CaBiO3 in P21/c by r2SCAN+D3(BJ) -> volume per atom 14.2 Å³/atom
orthorhombic LuBiO3 in Pnma, No. 62, (100) facet, 12.2 Å thick by HISS+SOC -> calculated electronic band gap 3.59 eV
monoclinic SrMg8Zn4 in C2/m, No. 12, neutral Mg-on-Zn antisite, supercell size: 26 atoms by r2SCAN+D3(BJ) (remark: doubtful) -> density of states N(E) averaged over approximately E_F ± 0.4 eV 0.354 states/eV per atom
calcite-type ScBO3 by WC -> calculated electronic band gap 4.22 eV
Y6GeTe3Se2 in C2/m, (010) surface, 6.2 Å film by hybrid DFT (HSE06) -> density of states N(E) averaged over approximately E_F ± 0.2 eV 0.358 states/eV per atom
tetragonal Sr2FeAlO6 in P4/mmm, No. 123, neutral O vacancy (next to 1 Al and 1 Fe), supercell size: 40 atoms by PBEsol+DMFT -> maximum long-time d-shell magnetic moment in the paramagnetic phase 3.332 μB, max. d-shell μ_inst 3.542 μB
Sr3Ag2Fe2O5S2 in I4/mmm, neutral O vacancy (site 2 of 2), 28-atom cell, from the pure elements by DFT (PBEsol) (remark: not the ground state) -> defect formation energy 3.83 eV
tetragonal Ca2Au3Zn4Al in P-4m2, No. 115 by optB88-vdW -> density of states N(E) averaged over approximately E_F ± 0.4 eV 0.410 states/eV per atom